| compound | case | method | remark | result |
|---|---|---|---|---|
| In-Zn-O in the amorphous phase (In:Zn at. ratio 1:3) | Zn atom (bonded to 5 O at 1.94 to 2.44 Å), undefected host, quenched structure no. 7 | r2SCAN with semicore states | such values missed their lab check; a learned potential made the glass | ⁶⁷Zn quadrupolar coupling constant C_Q 24.2 MHz |
| In-Ga-Zn oxide (amorphous, 2:1:3 metal atomic ratio) | Zn atom (bonded to 5 O; 3.31 Å from the defect) at an O vacancy holding one H (charge -1; as H on metal; the missing O was bonded to 2 In and 1 Ga; nearest metals In at 1.9 Å, Ga at 1.9 Å, In at 2.4 Å, Zn at 2.6 Å and Zn at 3.3 Å) | LAK on r2SCAN geometries | such values missed their lab check; a learned potential made the glass; it may ionize in a larger cell; metals trap two of the electrons, and in HSE06 such forms are almost never as stable as charge +1; the sign means little, as η is near 1 | ⁶⁷Zn quadrupolar coupling constant C_Q -23.4 MHz |
| Ga-Zn-O in the amorphous phase (Ga:Zn at. ratio 1:5) | Zn atom (bonded to 4 O; 3.24 Å from the defect) at an O vacancy holding one H (charge +1; as H on metal; the missing O was bonded to 1 Ga and 2 Zn; nearest metals Zn at 1.7 Å, Zn at 1.9 Å, Ga at 2.4 Å, Zn at 2.8 Å and Zn at 2.8 Å) | HSE06 on r2SCAN geometries | such values missed their lab check; a learned potential made the glass | ⁶⁷Zn quadrupolar coupling constant C_Q -15.3 MHz |
| Ga-Zn-O in the amorphous phase (Ga:Zn at. ratio 2:1) | Zn atom (bonded to 4 O; 2.34 Å from the defect) at interstitial H (charge -1; as a hydroxyl; nearest metals Zn at 2.3 Å, Ga at 2.4 Å, Ga at 2.5 Å, Ga at 2.7 Å and Ga at 2.8 Å) | LAK on r2SCAN geometries | such values missed their lab check; a learned potential made the glass; metals trap two of the electrons; includes a lasting rearrangement of the glass | ⁶⁷Zn quadrupolar coupling constant C_Q -16.8 MHz |
| Ga-Zn-O in the amorphous phase (Ga:Zn at. ratio 1:2) | Zn atom (bonded to 4 O; to 5 O without the defect; 2.96 Å from the defect) at interstitial H (charge -1; as H on metal; nearest metals Zn at 1.7 Å, Ga at 1.7 Å, Zn at 2.7 Å, Zn at 3.0 Å and Zn at 3.1 Å) | r2SCAN meta-GGA | such values missed their lab check; a learned potential made the glass; usually not the lowest form at this charge; the sign means little, as η is near 1 | ⁶⁷Zn quadrupolar coupling constant C_Q -8.1 MHz; η_Q 0.95 |
| In-Ga-Zn oxide (amorphous, 1:1:2 metal atomic ratio) | Zn atom (bonded to 4 O; 3.89 Å from the defect) at an O vacancy holding one H (charge +1; as H on metal; the missing O was bonded to 1 In and 2 Zn; nearest metals Zn at 1.9 Å, Zn at 1.9 Å, In at 2.8 Å, Ga at 3.2 Å and Ga at 3.4 Å) | r2SCAN meta-GGA | such values missed their lab check; a learned potential made the glass | ⁶⁷Zn quadrupolar coupling constant C_Q 31.1 MHz; η_Q 0.34 |
| In-Zn-O in the amorphous phase (In:Zn at. ratio 1:2) | Zn atom (bonded to 4 O at 1.97 to 2.07 Å), undefected host, quenched structure no. 4 | LAK on r2SCAN geometries | such values missed their lab check; a learned potential made the glass | ⁶⁷Zn quadrupolar coupling constant C_Q 26.0 MHz |
| amorphous InGaZnO₄ (a-InGaZnO₄) | Zn atom (bonded to 4 O; 3.27 Å from the defect) at an O vacancy with one H 2.2 Å away (charge -1; as H on metal; the missing O was bonded to 1 Ga and 2 Zn; the metals nearest to the vacant site are Zn at 1.6 Å, Ga at 1.7 Å, Zn at 1.7 Å, Zn at 2.7 Å and Zn at 3.3 Å) | LAK on r2SCAN geometries | such values missed their lab check; a learned potential made the glass; it may ionize in a larger cell; metals trap two of the electrons, and in HSE06 such forms are almost never as stable as charge +1; the sign means little, as η is near 1 | ⁶⁷Zn quadrupolar coupling constant C_Q 12.4 MHz |